Calculations on a Sn-for-Bi substitution in BiNbLi$_{2}$O$_{6}$ [R3] (1 in 4) with GGA-PBE (remark: doubtful) yield a total magnetization of the cell of 0.966 μB.
With GGA-PBEsol, we obtain for ZnCd$_{4}$S$_{3}$Se$_{2}$ [Imm2] an electron effective mass m* of 0.09 mₑ.
Calculations on the ζ-Nb$_{4}$C$_{3}$ (11-20) surface (7.8 Å film) with PET-OMat-S (machine-learned potential) yield a surface energy of 2.83 J/m².
With GGA-PBE, we obtain for the Ga$_{3}$AsSb$_{2}$ (010) surface [Imm2] (19.3 Å film) a VBM depth below vacuum of 4.56 eV.
With GGA-PBE, we obtain for PbCsBrCl$_{2}$ [Pmn2$_{1}$] an electron effective mass m* of 0.79 mₑ.
With r²SCAN+D3(BJ), we obtain for WMoNb$_{2}$S$_{4}$Se$_{4}$ [Pm] a W–neighbour distance averaged over the 6 closest atoms of 2.514 angstrom and a Mo–neighbour distance averaged over the 6 closest atoms of 2.446 angstrom.
With DFT-LDA, we obtain for a free-standing 2D crystal of ReMoS$_{2}$Se$_{2}$ [P2$_{1}$/m] (1 layer) (remark: doubtful: it includes the strain energy of another functional's geometry) a ΔH$_{f}$ of -0.58 eV/atom.
Calculations on the Zn$_{2}$Cd$_{2}$S$_{3}$Te (11-20) surface [P3m1] (6.1 Å film) with GGA-PBEsol yield a surface energy of 0.26 J/m².
With GGA-PBE, we obtain for the PdHfSi (001) surface [Pnma] (15.0 Å film) (remark: doubtful: it includes the strain energy of another functional's geometry) a surface energy of 2.34 J/m².
With PET-OMat-S (machine-learned potential), we obtain for the ilmenite SnZnO$_{3}$ (0001) surface (4.8 Å film) a surface energy of 0.35 J/m².
With GGA-PBE, we obtain for Au2RbK (110) [Fm-3m] (thickness t = 14.5 Å) an average distance from each atom to its closest neighbor of 3.500 angstrom, a separation of the film's two opposite outermost atomic planes of 11.90 angstrom and a min. internuclear distance of 3.437 angstrom.
Calculations on a (111)-oriented film of Ti (about 14 Å thick, with Ta for the outermost Ti) with GGA-PBE yield a vacuum work function of 4.95 eV.